crystal  symmetry  case  functional  remark  result
gas-phase addition pathway from RuO$_4$ + H$_2$ to RuH(O)$_3$(OH)  -  -  PW6B95-D3(BJ)//ωB97X-D3(BJ)  not checked against measurements  ΔH‡ (298 K, singlet path, vs. separated reactants) 239.6 kJ mol⁻¹
hafnon (hafnium silicate)  -  O monovacancy paired with a H interstitial, charge 0, spin 1/2, about Cs symmetry, nucleus: O with 1 Si at 1.62 Å and 2 Hf at 2.10 to 2.24 Å, 4.41 Å from the atom with the most spin, mean of 2 alike  r²SCAN on HSE06 geometries  this charge is never the stable one  nuclear quadrupole coupling constant of ¹⁷O 2.39 MHz; spin-up minus spin-down electron count in the atom's Voronoi cell 0.017 electrons
low-cristobalite SiO$_2$(101) with 4.9 F per nm²  -  ligand transfer F* + SiCl2(CH3)2 → Cl* + SiFCl(CH3)2, which hands Cl to a top Si atom (originally bonded to 3 O and 1 F), lateral cell area of 1.63 nm²  ωB97M-V//r²SCAN+rVV10 with a CCSD(T) cluster correction  not checked against measurements  adsorption energy of the unreacted molecule (negative = exothermic) -0.42 eV; ΔE (separated reactants → separated products) 0.08 eV; final-state energy before desorption, relative to the separated reactants -0.24 eV; energy to desorb the gaseous product 0.33 eV
wurtzite ZnO  P63mc  Mo on Zn's site, charge +4, no free-carrier scattering, averaged over directions  PBEsol (partly with r²SCAN force constants) + T-matrix and Boltzmann transport  the same calculation in r2SCAN missed its lab check on dopants that give free carriers; the defect's scattering is probably a little low; the change in the bonds probably reaches beyond the atoms calculated; rough, as a distortion around the defect is nearly unstable  κ$_{lat}$(300 K) at a defect concentration of 1×10¹⁷ cm⁻³ 46.1 W/mK; lattice component of the thermal conductivity at 300 K with 1 × 10¹⁸ defects per cm³ 43.8 W/mK; phonon thermal conductivity at 300 K and a defect density of 1 × 10¹⁹ cm⁻³ 34.1 W/mK; lattice thermal conductivity at 300 K for a defect concentration of 1 × 10²⁰ cm⁻³ 17.0 W/mK; lattice thermal conductivity (LTC) with 1 × 10^21 defects/cm^3 at T = 300 K 5.64 W/mK
intermediate 2 of the aqueous Si(NH$_2$)$_3$-NH$_2$ + OH⁻ reaction (silicon nitride cluster model, Si–N cleavage)  -  3 further explicit waters, etchant at 1 mol/L, associative path; at this point: adduct  ωB97M-V/SMD//B3LYP-D4  -  Si–N(leaving group) Wiberg bond index 0.29; IAO charge on the central Si atom 1.73 e; partial charge on the leaving nitrogen from intrinsic atomic orbital analysis -0.78 e; Si–O Wiberg index for the newly created bond 0.66
Ru(0001) with a quarter monolayer of atomic oxygen adsorbed at hcp hollows in a (2×2) arrangement  -  C atom (bonded to 3 H and N; one of 8 alike) of intact adsorbed Zr(NMe2)4, surface coverage 0.99 nm⁻²  r²SCAN ΔSCF on r²SCAN+rVV10 geometries  not checked against measurements  ΔE$_B$(C 1s) relative to C bound to 3 H and N in TDMAZr vapor, vacuum-referenced by adding the adsorbate-free surface's work function -0.99 eV; initial-state part of the C 1s shift (relative to C bonded to 3 H and N in gaseous Zr(NMe2)4, after adding the adsorbate-free surface's work function) 1.18 eV; final-state (screening) part of the C 1s shift (relative to C bonded to 3 H and N in gaseous Zr(NMe2)4, after adding the adsorbate-free surface's work function) -2.17 eV
amorphous In-Ga-Zn oxide (In:Ga:Zn = 5:1:6)  -  Zn atom (with a share of the trapped electrons; neighbours O at 1.92, 2.03 and 2.11 Å; nearest metal In at 2.56 Å; 1.76 Å from the defect) at an O vacancy holding one H (charge -1; as H on metal; the missing O was bonded to 2 In and 2 Zn; nearest metals Zn at 1.8 Å, In at 2.0 Å, Zn at 2.3 Å, In at 2.7 Å and In at 3.7 Å)  r²SCAN  such values missed their lab check; a learned potential made the glass; it may ionize in a larger cell; metals trap two of the electrons, and in HSE06 such forms are almost never as stable as charge +1  ⁶⁷Zn NQCC (C_Q) -19.0 MHz; quadrupole asymmetry parameter η 0.68
diamond cubic Si  Fd-3m  Ge on Si's site next to interstitial C, charge -1, spin 1/2, about Cs symmetry, nucleus: Si with 1 C at 1.80 Å, 2 Si at 2.32 Å and 1 Ge at 2.47 Å, 3.02 Å from the atom with the most spin  DD-PBE0 on HSE06 geometries  the isotropic part lacks core polarization  A$_{iso}$(²⁹Si) -64.9 MHz; ²⁹Si anisotropic hyperfine parameter b (with A∥ = a + 2b) -1.12 MHz